{"compound": "hexagonal vanadium nitride VN", "space_group": "P6̄m2", "system": "vacancy-mediated migration of palladium, substitutional on the N site, paired with a N vacancy, chemical potentials limited by the elemental phases or spontaneous vacancy formation, competing compounds neglected", "method": "r2SCAN", "remark": "this method missed its lab check; an upper bound; diffusion in real samples may be far faster", "activation energy of diffusion with equilibrium vacancies, V-rich [eV]": 3.70, "activation energy of diffusion with equilibrium vacancies, N-rich [eV]": 6.41}
{"compound": "an SnS-type monolayer of SnGeS2 (Ge and S above, Sn and S below)", "system": "uniform polarization reversal at fixed lattice, s is the path length over all atoms", "method": "r2SCAN+rVV10", "remark": "not checked against measurements", "armchair-direction polar displacement of the metals at reaction coordinate s = 0.18 Å [Å]": 0.49, "armchair-direction polar displacement of the metals at reaction coordinate s = 0.38 Å [Å]": 0.35, "armchair-direction polar displacement of the metals at reaction coordinate s = 0.67 Å [Å]": 0.15, "armchair-direction polar displacement of the metals at reaction coordinate s = 0.82 Å [Å]": 0.08, "armchair-direction polar displacement of the metals at reaction coordinate s = 1.05 Å [Å]": 0.00, "armchair-direction polar displacement of the metals at reaction coordinate s = 1.27 Å [Å]": -0.14}
{"compound": "extra titanium atom in organosilicate glass (SiCOH) in which every Si bears one methyl group", "system": "mean over the most stable site of each cell", "method": "HSE06 on r2SCAN geometries", "remark": "not checked against measurements; the glass is a bond-switching model", "transition level ε(+/2+) measured from the VBM [eV]": 3.14, "transition level ε(0/+) measured from the VBM [eV]": 3.98}
{"compound": "CHCOH adsorbed on Al/Cu-terminated η2-CuAl(001) (axes b < c < a)", "method": "rev-vdW-DF2", "d(C_ads–Al_surf), shortest [Å]": 1.97, "length of the C–H bond in the adsorbed state [Å]": 1.11, "d(C–C) in the adsorbate [Å]": 1.36, "length of the C–O bond in the adsorbed state [Å]": 1.38, "length of the O–H bond in the adsorbed state [Å]": 0.98}
{"compound": "reaction SiH₂(SiH₃)-SiH₃ + HF (Si-Si cleavage, aqueous, Si cluster model)", "system": "2 additional explicit water molecules, 1 M etchant, associative mechanism", "method": "PBE0-D3(BJ)/SMD//B3LYP-D4", "remark": "this method missed its lab check", "effective activation Gibbs energy at 25 °C (maximum rise above the lowest preceding minimum, reactants included) [kJ/mol]": 120.3, "decadic logarithm of the Eyring–Polanyi rate per bond in s⁻¹ at 25 °C with etchant at 1 mol dm⁻³": -8.3}
{"compound": "the reaction Hf(NH2)(Cp)* → HfCp(NH)* + H* on Hf/N-terminated HfN(100)", "method": "harmonic transition-state theory on r2SCAN+rVV10//rev-vdW-DF2", "remark": "the same calculation in rev-vdW-DF2 missed its lab check on barriers; the barrier may be too low, as DFT didn't follow the whole path", "log₁₀ of the forward rate constant kf (s⁻¹) at 200 °C": 6.2, "log₁₀ of the forward rate constant kf (s⁻¹) at 300 °C": 7.4, "log₁₀ of the forward rate constant kf (s⁻¹) at 400 °C": 8.2, "base-10 logarithm of the per-site reverse rate constant in s⁻¹ at 300 °C and unit coverages": 2.0}
{"compound": "hydroxylated (1̄11) face of monoclinic-phase ZrO₂ bearing 4.5 bridging OH groups per square nanometer", "system": "C atom (bonded to 3 H and C) of intact adsorbed EtI, adsorption density 0.75 nm⁻²", "method": "r2SCAN on r2SCAN+rVV10 geometries", "Q_Bader of C (ground state) [e]": 0.04, "Bader charge on core-ionised C, counting the hole's positive charge [e]": -1.12, "adsorbate Bader electron gain in the core-hole state (overstates charge transfer)": 0.09}
{"compound": "atomic I adsorbed on Co/Si-terminated CoSi(100) precovered with 2.6 acac per nm²", "system": "1.56 nm² cell, acac: acetylacetonate", "method": "rev-vdW-DF2", "remark": "this method missed its lab check on clean surfaces; the layer rearranges into a higher form than its reference, and a lower one may exist; the clean surface's cell may differ in width", "E_ads − E_ads(clean surface), positive if weaker [eV]": 0.47}
{"compound": "non-crystalline In-Zn oxide of metal composition In:Zn = 1:2", "system": "Zn atom (with a share of the trapped electrons; neighbours O at 1.92 and 1.94 Å; nearest metal In at 2.69 Å; 1.75 Å from the defect) at an O vacancy (charge 0; the missing O was bonded to 1 In and 3 Zn; nearest metals Zn at 1.7 Å, In at 2.4 Å, Zn at 2.4 Å, Zn at 2.7 Å and Zn at 3.0 Å)", "method": "r2SCAN", "remark": "not checked against measurements; a learned potential made the glass; with the core hole its sign may differ", "Zn 1s binding energy shift without final-state effects, relative to the Zn average in the defect-free film [eV]": 1.06, "initial-state chemical shift of the Zn 1s XPS binding energy from the same atom's defect-free value [eV]": 0.98}
{"compound": "H/Ge(111) at 1 ML coverage (one H atop each surface Ge)", "system": "band of the symmetric N-C stretch of CH3 bonded to N (3 modes per cell) at the reacting site after the step Ge-H* + Hf(NMe2)4 → Ge-Hf(NMe2)3* + HNMe2, computational cell 1.2 nm² in area", "method": "r2SCAN+rVV10", "remark": "the product may have lower forms", "intensity-weighted band center in the harmonic approximation [1/cm]": 967, "harmonic freq. (deuterated, H → D) [1/cm]": 839}
{"compound": "Al₂O₃/Al₀.₂₅Ga₀.₇₅N(0001) stack", "system": "Al atom (bonded to 4 O at 1.77 to 1.88 Å; 2.0 Å from the defect's centre; 2.8 Å into the amorphous Al2O3 from the interface at the Ga face (0001) of Al0.25Ga0.75N) at an O vacancy (charge +1; spin moment 1 μB; 3.0 Å into the amorphous Al2O3 from the interface at the Ga face (0001) of Al0.25Ga0.75N) in a stack", "method": "HSE06", "remark": "one small model of the interface; the glass has partly ordered", "ground-state Al partial charge from intrinsic atomic orbitals [e]": 1.15}
{"compound": "missing O atom near the interface of a GeO₂ film on Ge(001)", "system": "0.6 Å into the amorphous GeO2 from interface 1, total charge 0, reaction: among the atoms of Ge-Ge + NH3, a step that breaks N-H and forms Ge-H", "method": "HSE06", "remark": "one path at one site in one model; a more direct path may be much lower; an end point may not be fully relaxed; the path dips below its start; not checked against measurements", "ΔE‡ (forward) [eV]": 0.38}
{"compound": "reaction AlH(dmap)* → AlH* + dmap* on Al/Cu-terminated θ-CuAl2(101)", "system": "dmap: 1-dimethylamino-2-propoxide", "method": "RPBE//rev-vdW-DF2", "remark": "the surface itself rearranges; DFT didn't follow the whole path", "activation energy from the adsorbed reactant [eV]": 1.15}
{"compound": "unpassivated (110) face of rutile-structured GeO₂", "system": "ordered monolayer of the carboxylic acid C5H10O2 (R-COOH → RCOO* + H*, R = butyl, H* on a surface anion), surface density 4.2 molecules per nm², 3 in each cell", "method": "rev-vdW-DF2", "remark": "this kind of calculation missed its lab check; sensitive to the slab's thickness; protons moved, so the layer isn't quite the equation's product", "monolayer thickness (top atom of the uncoated surface to top atom of the molecules, excluding H) [Å]": 4.8}
{"compound": "vacuum-separated ZrO₂ (100) slab containing 6 cation planes and constructed from the non-centrosymmetric orthorhombic structure (space group Pca2_1)", "system": "1×2 surface cell, polar axis c, bare, 1 Ta and 1 N replacing Zr and O respectively per 51 Å² cell, dopants one cation layer beneath the surface", "method": "r2SCAN+rVV10", "remark": "not checked against measurements; the doped film is only metastable", "min. Ta–N dist. [Å]": 1.95, "mean bond-vector change far from the dopant atoms [Å]": 0.01}
{"compound": "C₂H₂* → 2 CH* on Ir(100)", "method": "harmonic transition-state theory on r2SCAN+rVV10//rev-vdW-DF2", "remark": "the same calculation in rev-vdW-DF2 missed its lab check on barriers", "log₁₀ of the forward rate constant kf (s⁻¹) at 200 °C": 0.4, "log₁₀ of the forward rate constant kf (s⁻¹) at 300 °C": 2.7, "log₁₀ of the forward rate constant kf (s⁻¹) at 400 °C": 4.3, "base-10 logarithm of the per-site reverse rate constant in s⁻¹ at 300 °C and unit coverages": -3.5, "base-10 logarithm of the reactive sticking coefficient at 300 °C": 0.0}
{"compound": "cubic Ag", "space_group": "Fm3̄m", "system": "C bound to a monovacancy, C adjacent to 6 Ag", "method": "r2SCAN", "energy quantum of the softest of the three localised carbon vibrations with the host held fixed [meV]": 52, "energy quantum of the second-highest of the three localised carbon vibrations with the host held fixed [meV]": 52, "vibrational quantum hν of C in a rigid host (stiffest of three modes) [meV]": 53}
{"compound": "c-BN", "system": "Mg_B center, lowest-energy configuration for each charge state", "method": "DD-r2SCAN", "remark": "not checked against measurements", "transition level ε(-/0) measured from the VBM [eV]": 0.92, "d(ET − EV)/dp, 0/-1 level [meV/GPa]": 1, "pressure coefficient of the depth of the (0/-1) charge transition level below the conduction band edge [meV/GPa]": 3}
{"compound": "reaction CN* → C* + N* on Ru/Si-terminated CsCl-type RuSi(110) precovered with 14.4 Si per nm²", "system": "slab area 0.97 × 10⁻¹⁴ cm² per cell", "method": "r2SCAN+rVV10//rev-vdW-DF2", "remark": "not checked against measurements; the surface itself rearranges; an adsorbed state may be short-lived", "reaction energy relative to isolated adsorbed species, without coadsorbate interactions [eV]": -1.35}
{"compound": "a single Co adatom on two layers of pseudomorphic Nb on Ta(110)", "method": "transition-state theory on PBEsol with r2SCAN+rVV10's prefactor", "remark": "not checked against measurements; functionals disagree on its spin; the added element's arrangement is assumed", "hopping rate per path in the easiest direction at 25 °C [s⁻¹]": 51000, "hopping rate per path in the easiest direction at 100 °C [s⁻¹]": 1.7e+06, "hopping rate per path in the easiest direction at 250 °C [s⁻¹]": 8.9e+07, "hopping rate per path in the easiest direction at 400 °C [s⁻¹]": 8.1e+08}
{"compound": "O vacancy with added NH near the interface of amorphous Al₂O₃ on β-Ga₂O₃(2̄01)", "system": "in the amorphous Al₂O₃, 1.1 Å away from interface 1", "method": "TASK", "remark": "one site in one model; one charge is only metastable; the passivant doesn't stay bonded at the defect; includes a wider rearrangement of the stack; the same calculation in HSE06 missed its lab check", "E(+4/+3) − EV(β-Ga₂O₃) [eV]": -0.47}
{"compound": "(101) surface of α-cristobalite SiO₂ with a single-silanol density of 4.9 nm⁻²", "system": "surface O atom (bonded to Si, and to V of the adsorbate; 0.4 Å below the adsorbate-free surface's top heavy atom) beside the adsorbed product of the step O-VO(OiPr)2* + H2O → O-VO(OH)(OiPr)* + iPrOH (earlier: VO(OiPr)3 binds at O-H and loses OiPr as iPrOH), adsorption density 0.61 nm⁻²", "method": "r2SCAN ΔSCF on r2SCAN+rVV10 geometries", "remark": "its lab check passed, but had no case like this; the product may have lower forms", "O 1s binding energy (referenced to the vacuum level of the adsorbate-free surface, calibrated to one measured line) [eV]": 537.22, "O 1s binding energy shift relative to the substrate peak [eV]": -0.75, "O 1s BE shift from the substrate line (initial-state part only) [eV]": 0.09, "screening component of the substrate-referenced oxygen 1s binding-energy shift [eV]": -0.84}
{"compound": "4H-SiC", "space_group": "P6₃mc", "system": "(B_Si + Ga_Si) complex, lowest-energy configuration for each charge state", "method": "r2SCAN", "remark": "the pair may not be bound; not checked against measurements", "transition level ε(2-/-) measured from the VBM [eV]": 0.81, "d(ET − EV)/dp, -1/-2 level [meV/GPa]": 3, "pressure coefficient of the depth of the (-1/-2) charge transition level below the conduction band edge [meV/GPa]": -1}
{"compound": "amorphous In-Ga-Zn oxide (In:Ga:Zn = 4:1:1)", "system": "O atom (bonded to 3 In and 1 Ga; 2.53 Å from the defect) at an O vacancy holding one H (charge +1; as H on metal; the missing O was bonded to 2 In, 1 Ga and 1 Zn; nearest metals Ga at 1.6 Å, Zn at 2.1 Å, In at 2.4 Å, In at 2.5 Å and Ga at 3.2 Å)", "method": "r2SCAN", "remark": "such values missed their lab check; a learned potential made the glass", "¹⁷O quadrupole coupling C_Q (eQV_zz/h) [MHz]": 2.11, "EFG asymmetry parameter η": 0.56}